formula  symmetry  theory  result
IrCa3O6  R-3  r²SCAN  density 4.91 g/cm³; energy above competing phases -48 meV/atom; cohesive energy 5.41 eV/atom
Al33Ga2Au5Ag5N35  P3m1  r²SCAN  volume 11.4 Å³/atom
InBi6Ba7O21  R-3  r²SCAN  contrast of the reflectance between polarisations at 633 nm 2 points; mean ε2 of the transitions between bands from 800 to 2500 nm 5.8; mean absorption of a small sphere in water from 700 to 1350 nm 32.4 μm² per μm³; mean absorption of a small sphere in water from 400 to 700 nm 6.8 μm² per μm³
Cr2CdTe3(001) slab  I-4m2  r2SCAN+rVV10  surface energy 0.40 J/m2
Sn3Li10Na2Sb  P4/mmm  r²SCAN  magnetic moment 0.00 μB/atom
Sm8Si4O14Te5Se  I41/amd  HSE06, on the structure from r2SCANh, of the electrons alone, at long wavelengths  refractive index in HSE06 2.405; birefringence in HSE06 0.029
TlGa4Al3I16  P1  r²SCAN  bulk modulus 6 GPa
NbB12  Fm-3m  r²SCAN  volume 7.6 Å³/atom